{"compound": "Al2CuIr", "space_group": "P-6m2", "method": "vdW-DF2", "DOS near EF (about ±0.2 eV) [states/eV per atom]": 0.531, "mean magnitude of the group velocity on the Fermi surface [10⁵ m/s]": 5.083}
{"compound": "B5N3PAs", "space_group": "Imm2", "system": "+4.5% (100) biaxial strain", "method": "r²SCAN", "minimum optical phonon frequency ω_min at the Γ point (imaginary modes negative) [cm^-1]": 123.6}
{"compound": "Sn2S3Se", "space_group": "P-3m1", "method": "r2SCAN+D3(BJ)", "heat of formation [eV per atom]": -0.56}
{"compound": "NbGe2", "space_group": "Fddd", "method": "HSE06", "atomic volume [Å³ per atom]": 16.1}
{"compound": "AlGa2BN4", "space_group": "P-42m", "method": "r²SCAN", "atomic volume [Å³ per atom]": 9.6}
{"compound": "Y3PS2", "space_group": "Immm", "method": "HSE06", "Debye temperature ΘD from the average sound velocity [K]": 436.3}
{"compound": "Rb2AuCuSe2", "space_group": "C2/m", "system": "+1% uniaxial strain along [001]", "method": "TASK", "calculated minimum vertical band gap [eV]": 2.402}
{"compound": "In7NSb6", "space_group": "R3m", "method": "SevenNet-l3i5 (machine-learned potential)", "atomic volume [Å³ per atom]": 33.4}